DFT results

- Sr2MgNi3As4 (P-4m2): r2SCAN meta-GGA avg. Bader charge (Sr) 1.39 e, avg. Bader charge (Mg) 1.60 e, avg. Bader charge (Ni) -0.14 e, avg. Bader charge (As) -0.99 e
- triclinic PtBi₁₂Cl₁₂ (#1): r²SCAN+rVV10 atomic volume 30.1 Å^3/atom